Calculated properties

At the RPBE//rev-vdW-DF2 level, CH adsorbed on Si-terminated HfSi(210) (axes b < c < a) (remark: the same calculation in rev-vdW-DF2 missed its lab check) shows a formation energy ΔE_f with respect to gaseous CH4 and H2 of 1.46 eV.

At the r2SCAN meta-GGA level, an O atom (bonded to 2 In and 1 Zn; 3.10 Å from the defect) at interstitial H (charge +1; as a hydroxyl; nearest metals Ga at 2.4 Å, In at 2.5 Å, Ga at 2.7 Å, Ga at 2.8 Å and In at 3.2 Å) in amorphous phase of In-Ga-Zn-O with 2:2:1 cation stoichiometry (remark: such values missed their lab check; a learned potential made the glass) shows a ¹⁷O quadrupolar coupling constant C_Q of 5.60 MHz and a quadrupole asymmetry parameter η of 0.23.

At the HSE06 hybrid DFT level, a K(Si) center in Si shows a zero-phonon energy for electron capture at a centre of charge +1 of 0.68 eV, a Franck–Condon shift for electron capture at charge +1 of 0.17 eV, a mean phonon energy E_ph for capture of an electron by the +1 charge state of 30 meV, a classical activation energy for non-radiative electron capture by a centre of charge +1 of 0.40 eV, an emission peak energy for radiative electron capture in charge state +1 of 0.52 eV and a photoluminescence linewidth at room temperature for recombination of a conduction-band electron with the defect in charge state +1 of 0.23 eV.

According to DFT (PBEsol), a single Mo atom adsorbed on Cu(110) at a biaxial strain of −3% (remark: not checked against measurements; the adatom is metastable, as it's lower once it enters or rearranges the surface; the adatom is partly embedded, or the surface buckles under it) has a ΔE_hop, easy direction of 0.208 eV, a hopping diffusion barrier along the second easiest direction of 1.819 eV and an exchange-mechanism migration barrier of the adatom at the surface of 0.040 eV.

At the HSE06 at r2SCAN's lattice level, a vacancy of Zr next to interstitial H in HfZrO4 [Pc] (polar orthorhombic phase, Hf and Zr in alternate (001) planes, charge -1, C1 symmetry, local vibrational mode: the highest of 3, mainly a stretch of O-H) shows a harmonic wavenumber of 3622 cm-1.

According to rev-vdW-DF2, Ir(EtCp) adsorbed on Al/Ir-terminated IrAl(110) has a net atoms-in-molecules (AIM) charge of the adsorbate of -0.75 e, a ΔWF on adsorption, 1.02 nm² per adsorbate of -1.06 eV and a highest harmonic wavenumber of the adsorbate of 3155 cm-1.

According to r2SCAN-D4//ωB97X-D3(BJ), the gas-phase dissociative electron attachment e⁻ + SiCl(NH3) → Si(NH3)⁻ (as loosely held pieces) + Cl (remark: not checked against measurements) has an E_th (thermochemical, 0 K) of 3.66 eV.

According to r2SCAN with semicore states, an O atom (bonded to 2 In, 1 Ga and 1 Zn at 1.98 to 2.20 Å) in a-InGaZnO4 (cooling rate 270 K/ps) (quenched, defect-free, sample ID 1) (remark: such values missed their lab check; a learned potential made the glass) has a ¹⁷O quadrupolar coupling constant C_Q of 2.68 MHz.